compound  system  method  remark  result
the reaction Ru(CH2CHCHCH2)(PhEt)* → Ru(cyclo[C(CH2CH2)CHCHCHCHCH])(CH2CHCHCH2)* + H* on Ru(10-15)  PhEt: ethylbenzene  rev-vdW-DF2  this method missed its lab check; DFT didn't follow the whole path; further bonds break past the saddle  forward activation barrier from the adsorbed reactant 0.72 eV; apparent activation energy relative to the gas-phase reactant -3.79 eV
elementary step CCCCO* + * → CCC* + CO* on Mo(110)  -  RPBE//rev-vdW-DF2  -  forward activation barrier from the adsorbed reactant 0.50 eV
the reaction Rh(CH2CHCH2)3* → Rh(CH2CHCH2)2(CH2CHCH)* + H* on Rh(111) precovered with 5.1 H per nm²  1.57 nm² cell  r²SCAN+rVV10//rev-vdW-DF2  the same calculation in rev-vdW-DF2 missed its lab check on clean surfaces' barriers; the slab's lower magnetic state isn't used  forward activation barrier from the adsorbed reactant 0.55 eV; transition-state energy relative to that on the clean surface, both referenced to the gas phase -0.06 eV
reaction Si2* → 2 Si* on Si-terminated IrSi(011) (axes b < a < c)  -  RPBE//rev-vdW-DF2  -  forward activation barrier from the adsorbed reactant 0.17 eV